r2SCAN with semicore states predicts that an O atom (bonded to 2 In and 2 Ga at 1.93 to 2.33 Å) in a-InGaZnO (In:Ga:Zn = 1:2:1) (no defects, quench #3) (remark: such values missed their lab check; a learned potential made the glass; the sign means little, as η is near 1) has a quadrupole coupling C_Q of ¹⁷O of 1.99 MHz.